amorphous oxide of In and Ga in the atomic ratio 1:1, O atom (neighbours Ga at 1.85 Å (which has 5 O), Ga at 1.97 Å (4 O), In at 2.17 Å (5 O), In at 2.54 Å (6 O); 2.48 Å from the defect) at an O vacancy holding two H (charge 0; as two H on metals; the missing O was bonded to 2 In and 2 Ga; nearest metals Ga at 2.2 Å, Ga at 2.2 Å, In at 2.3 Å, In at 2.8 Å and In at 3.4 Å) by HSE06 on r2SCAN geometries (remark: such values missed their lab check; a learned potential made the glass; the sign means little, as η is near 1) -> ¹⁷O quadrupole coupling constant (C_Q) -1.98 MHz, quadrupole asymmetry parameter η 0.96
amorphous 10:1:1 indium-gallium-zinc oxide, O atom (bonded to 4 In; 3.11 Å from the defect) at an O vacancy holding one H (charge +1; as H on metal; the missing O was bonded to 1 In, 1 Ga and 1 Zn; nearest metals Ga at 1.8 Å, Zn at 2.0 Å, In at 2.2 Å, In at 3.3 Å and In at 3.7 Å) by DFT-r2SCAN (remark: such values missed their lab check; a learned potential made the glass; the structure isn't a minimum in HSE06) -> ¹⁷O quadrupole coupling constant (C_Q) -1.56 MHz, quadrupole asymmetry parameter η 0.34
amorphous Ga2O3, O atom (bonded to 3 Ga; 2.65 Å from the defect) at an O vacancy (charge +2; the missing O was bonded to 3 Ga; nearest metals Ga at 1.8 Å, Ga at 2.1 Å, Ga at 2.4 Å, Ga at 2.8 Å and Ga at 3.3 Å) by DFT-r2SCAN (remark: such values missed their lab check; a learned potential made the glass; the structure isn't a minimum in HSE06; includes a lasting rearrangement of the glass) -> ¹⁷O quadrupole coupling constant (C_Q) 4.92 MHz, quadrupole asymmetry parameter η 0.72
amorphous oxide of Ga and Zn in the atomic ratio 1:5, O atom (bonded to 1 Ga and 3 Zn; 3.37 Å from the defect) at interstitial H (charge +1; as a hydroxyl; nearest metals Zn at 2.5 Å, Zn at 2.5 Å, Zn at 2.6 Å, Zn at 2.8 Å and Zn at 2.9 Å) by LAK on r2SCAN geometries (remark: such values missed their lab check; a learned potential made the glass; includes a lasting rearrangement of the glass) -> ¹⁷O quadrupole coupling constant (C_Q) -3.15 MHz
amorphous oxide of In and Ga in the atomic ratio 1:2, O atom (bonded to 2 In and 1 Ga; 3.76 Å from the defect) (the higher in coupling of 2 such) at interstitial H (charge +1; as a hydroxyl; nearest metals Ga at 2.2 Å, Ga at 2.4 Å, Ga at 2.5 Å, In at 2.9 Å and Ga at 3.3 Å) by LAK on r2SCAN geometries (remark: such values missed their lab check; a learned potential made the glass) -> ¹⁷O quadrupole coupling constant (C_Q) 5.52 MHz
amorphous oxide of In and Ga in the atomic ratio 1:5, O atom (bonded to 1 In and 2 Ga; 3.56 Å from the defect) at interstitial H (charge -1; as a hydroxyl; nearest metals Ga at 2.6 Å, In at 2.7 Å, Ga at 2.8 Å, Ga at 2.9 Å and Ga at 3.2 Å) by LAK on r2SCAN geometries (remark: such values missed their lab check; a learned potential made the glass; metals trap two of the electrons, and in HSE06 such forms are almost never as stable as charge +1; includes a lasting rearrangement of the glass) -> ¹⁷O quadrupole coupling constant (C_Q) -3.86 MHz
amorphous oxide of Ga and Zn in the atomic ratio 1:1, O atom (bonded to 2 Ga and 1 Zn; 2.22 Å from the defect) at an O vacancy (charge +2; the missing O was bonded to 2 Ga and 2 Zn; nearest metals Ga at 1.8 Å, Ga at 2.0 Å, Zn at 2.1 Å, Zn at 2.6 Å and Zn at 3.4 Å) by DFT-r2SCAN (remark: such values missed their lab check; a learned potential made the glass; the sign means little, as η is near 1) -> ¹⁷O quadrupole coupling constant (C_Q) 5.30 MHz, quadrupole asymmetry parameter η 0.91
amorphous oxide of In and Zn in the atomic ratio 1:5, O atom (bonded to 1 In and 2 Zn; to 2 In and 2 Zn without the defect; 1.58 Å from the defect) at interstitial H (charge +1; as a hydroxyl; nearest metals Zn at 2.3 Å, Zn at 2.4 Å, In at 2.5 Å, In at 2.7 Å and Zn at 2.9 Å) by HSE06 on r2SCAN geometries (remark: such values missed their lab check; a learned potential made the glass) -> ¹⁷O quadrupole coupling constant (C_Q) -3.40 MHz
amorphous 1:2:1 indium-gallium-zinc oxide, O atom (bonded to 2 Ga and 1 Zn at 1.78 to 1.89 Å), sample 7, generated by quenching, no defect introduced by DFT-r2SCAN (remark: such values missed their lab check; a learned potential made the glass) -> ¹⁷O quadrupole coupling constant (C_Q) 4.75 MHz, quadrupole asymmetry parameter η 0.67
amorphous oxide of In and Zn in the atomic ratio 1:2, O atom (of a hydroxyl; neighbours Zn at 1.99 Å (which has 4 O), Zn at 2.14 Å (5 O), In at 2.39 Å (6 O); H at 0.975 Å; 0.97 Å from the defect) at interstitial H (charge -1; as a hydroxyl; nearest metals Zn at 2.4 Å, In at 2.5 Å, Zn at 2.6 Å, In at 2.7 Å and Zn at 2.7 Å) by HSE06 on r2SCAN geometries (remark: such values missed their lab check; a learned potential made the glass; it may ionize in a larger cell; metals trap two of the electrons, and in HSE06 such forms are almost never as stable as charge +1) -> ¹⁷O quadrupole coupling constant (C_Q) -6.37 MHz, quadrupole asymmetry parameter η 0.18
amorphous oxide of Ga and Zn in the atomic ratio 1:2, O atom (bonded to 4 Zn at 1.89 to 2.10 Å), sample 6, generated by quenching, no defect introduced by DFT-r2SCAN (remark: such values missed their lab check; a learned potential made the glass) -> ¹⁷O quadrupole coupling constant (C_Q) 2.87 MHz, quadrupole asymmetry parameter η 0.51
amorphous In-Zn oxide (In:Zn = 5:1), O atom (bonded to 2 In and 1 Zn; to 2 In and 2 Zn without the defect; 2.73 Å from the defect) at an O vacancy holding one H (charge -1; as H on metal; the missing O was bonded to 4 In; nearest metals In at 1.7 Å, In at 2.4 Å, In at 2.4 Å, In at 2.8 Å and Zn at 3.4 Å) by LAK on r2SCAN geometries (remark: such values missed their lab check; a learned potential made the glass; metals trap two of the electrons, and in HSE06 such forms are almost never as stable as charge +1) -> ¹⁷O quadrupole coupling constant (C_Q) 3.74 MHz
amorphous 3:1:1 indium-gallium-zinc oxide, O atom (bonded to 3 In and 1 Zn; 2.95 Å from the defect) at an O vacancy holding one H (charge -1; as H on metal; the missing O was bonded to 2 In, 1 Ga and 1 Zn; nearest metals Zn at 2.0 Å, Ga at 2.1 Å, In at 2.3 Å, In at 2.5 Å and In at 3.2 Å) by LAK on r2SCAN geometries (remark: such values missed their lab check; a learned potential made the glass; it may ionize in a larger cell; metals trap two of the electrons, and in HSE06 such forms are almost never as stable as charge +1; the sign means little, as η is near 1) -> ¹⁷O quadrupole coupling constant (C_Q) -1.91 MHz
amorphous oxide of In and Zn in the atomic ratio 2:1, O atom (bonded to 3 In at 2.04 to 2.09 Å) (the higher in coupling of 2 such), sample 3, generated by quenching, no defect introduced by DFT-r2SCAN (remark: such values missed their lab check; a learned potential made the glass) -> ¹⁷O quadrupole coupling constant (C_Q) 6.24 MHz, quadrupole asymmetry parameter η 0.33
amorphous 3:2:1 indium-gallium-zinc oxide, O atom (bonded to 1 Ga and 2 Zn; to 1 In, 1 Ga and 2 Zn without the defect; 2.84 Å from the defect) at an O vacancy holding one H (charge -1; as H on metal; the missing O was bonded to 1 In, 1 Ga and 2 Zn; nearest metals Ga at 1.8 Å, Zn at 2.1 Å, In at 2.4 Å, Zn at 2.7 Å and Ga at 3.2 Å) by DFT-r2SCAN (remark: such values missed their lab check; a learned potential made the glass; it may ionize in a larger cell; metals trap two of the electrons, and in HSE06 such forms are almost never as stable as charge +1) -> ¹⁷O quadrupole coupling constant (C_Q) 2.52 MHz, quadrupole asymmetry parameter η 0.82
amorphous 4:1:1 indium-gallium-zinc oxide, O atom (bonded to 2 In, 1 Ga and 1 Zn; 2.83 Å from the defect) at interstitial H (charge -1; as H on metal; nearest metals Zn at 1.7 Å, In at 1.8 Å, Ga at 2.8 Å, In at 3.3 Å and In at 3.4 Å) by DFT-r2SCAN (remark: such values missed their lab check; a learned potential made the glass; usually not the lowest form at this charge) -> ¹⁷O quadrupole coupling constant (C_Q) -2.47 MHz, quadrupole asymmetry parameter η 0.62
amorphous 1:3:6 indium-gallium-zinc oxide, O atom (bonded to 1 Ga and 3 Zn; 3.20 Å from the defect) at an O vacancy holding one H (charge -1; as H on metal; the missing O was bonded to 1 Ga and 3 Zn; nearest metals Zn at 1.7 Å, Ga at 1.8 Å, Zn at 2.1 Å, Zn at 2.1 Å and Ga at 3.4 Å) by LAK on r2SCAN geometries (remark: such values missed their lab check; a learned potential made the glass; it may ionize in a larger cell; metals trap two of the electrons, and in HSE06 such forms are almost never as stable as charge +1) -> ¹⁷O quadrupole coupling constant (C_Q) 2.70 MHz
amorphous oxide of Ga and Zn in the atomic ratio 5:1, O atom (bonded to 3 Ga and 1 Zn; to 3 Ga without the defect; 2.32 Å from the defect) at an O vacancy (charge +2; the missing O was bonded to 2 Ga and 1 Zn; nearest metals Ga at 1.8 Å, Zn at 2.4 Å, Ga at 2.5 Å, Ga at 3.2 Å and Ga at 3.5 Å) by DFT-r2SCAN (remark: such values missed their lab check; a learned potential made the glass) -> ¹⁷O quadrupole coupling constant (C_Q) 3.58 MHz, quadrupole asymmetry parameter η 0.36
melt-quenched amorphous InGaZnO4 (quench rate 3 K/ps), O atom (bonded to 1 Ga and 3 Zn; 2.79 Å from the defect) at an O vacancy with one H 2.2 Å away (charge -1; as H on metal; the missing O was bonded to 2 Ga and 1 Zn; the metals nearest to the vacant site are Ga at 1.6 Å, Ga at 1.6 Å, Zn at 2.1 Å, Ga at 3.2 Å and Zn at 3.4 Å) by DFT-r2SCAN (remark: such values missed their lab check; a learned potential made the glass; metals trap two of the electrons, and in HSE06 such forms are almost never as stable as charge +1) -> ¹⁷O quadrupole coupling constant (C_Q) 2.24 MHz, quadrupole asymmetry parameter η 0.88
amorphous oxide of In and Zn in the atomic ratio 1:1, O atom (bonded to 4 Zn; 3.40 Å from the defect) at an O vacancy with one H 2.3 Å away (charge -1; as H on metal; the missing O was bonded to 1 In and 3 Zn; the metals nearest to the vacant site are In at 1.9 Å, Zn at 2.0 Å, Zn at 2.2 Å, Zn at 2.2 Å and In at 3.0 Å) by HSE06 on r2SCAN geometries (remark: such values missed their lab check; a learned potential made the glass; it may ionize in a larger cell; metals trap two of the electrons, and in HSE06 such forms are almost never as stable as charge +1) -> ¹⁷O quadrupole coupling constant (C_Q) 3.05 MHz
amorphous 2:1:2 indium-gallium-zinc oxide, O atom (bonded to 1 In, 1 Ga and 2 Zn at 1.90 to 2.42 Å), sample 7, generated by quenching, no defect introduced by DFT-r2SCAN (remark: such values missed their lab check; a learned potential made the glass) -> ¹⁷O quadrupole coupling constant (C_Q) -1.76 MHz, quadrupole asymmetry parameter η 0.53
amorphous 1:4:1 indium-gallium-zinc oxide, O atom (bonded to 1 In, 1 Ga and 1 Zn; 3.64 Å from the defect) at interstitial H (charge +1; as a hydroxyl; nearest metals Ga at 2.4 Å, Ga at 2.4 Å, Zn at 2.4 Å, Ga at 2.8 Å and Zn at 3.1 Å) by HSE06 on r2SCAN geometries (remark: such values missed their lab check; a learned potential made the glass; the sign means little, as η is near 1) -> ¹⁷O quadrupole coupling constant (C_Q) 5.66 MHz
amorphous 1:1:4 indium-gallium-zinc oxide, O atom (bonded to 3 In at 2.08 to 2.11 Å), sample 5, generated by quenching, no defect introduced by HSE06 on r2SCAN geometries (remark: such values missed their lab check; a learned potential made the glass) -> ¹⁷O quadrupole coupling constant (C_Q) 4.13 MHz
amorphous 2:1:3 indium-gallium-zinc oxide, O atom (bonded to 1 In and 3 Zn; 3.50 Å from the defect) at an O vacancy holding one H (charge -1; as H on metal; the missing O was bonded to 1 In, 1 Ga and 1 Zn; nearest metals Zn at 1.7 Å, Ga at 1.7 Å, In at 2.3 Å, In at 2.8 Å and Zn at 3.2 Å) by HSE06 on r2SCAN geometries (remark: such values missed their lab check; a learned potential made the glass; it may ionize in a larger cell; metals trap two of the electrons, and in HSE06 such forms are almost never as stable as charge +1) -> ¹⁷O quadrupole coupling constant (C_Q) -2.47 MHz